Calculated properties

Q: What does r²SCAN give for a Sb-on-Te substitution in trigonal Zn3MgSe3Te (space group P3m1) (on 1 of 4 sublattice sites) (remark: doubtful: the moment doesn't fit the electron count, so bands are partly filled on this k-mesh)?
A: The total magnetic moment per cell is 0.556 Bohr magnetons and the maximum spin magnetic moment on a single atom is 0.137 Bohr magnetons.

Task: estimate the mBEEF result for a Hf-on-Ru substitution in tetragonal Al2Ru (space group I4/mmm) (on 1 of 9 sublattice sites) (remark: doubtful: the moment doesn't fit the electron count, so bands are partly filled on this k-mesh).
Answer: total magnetic moment per cell 2.362 Bohr magnetons and maximum spin magnetic moment on a single atom 0.764 Bohr magnetons